DFT results

Within AM05, RbLiSnBrCl5 (P1) is found to have a ΔE_mix vs. P312 RbLiSnCl6 and P312 RbLiSnBr6 of -0.930 meV atom⁻¹.